Computed values

formula; space group; system; method; result
hexagonal La3BeAlS7; P6_3, no. 173; N_S, 6c site (0.08, 0.22, 0.55), most favorable growth conditions for this defect; r2SCAN with HSE06 band edges; "defect formation energy of the +1 charge state for E_F at the valence band edge 1.75 eV; defect formation energy of the -1 charge state for E_F at the valence band edge 3.64 eV"
monoclinic C8H4F3N; P2_1/c, no. 14; V_N, chemical potential limit: equilibrium with host decomposition phases; r2SCAN+rVV10 with HSE06 band edges; "defect formation energy of the +1 charge state for E_F at the valence band edge 2.07 eV; defect formation energy of the 0 charge state for E_F at the valence band edge 3.04 eV; defect formation energy of the -1 charge state for E_F at the valence band edge 7.46 eV"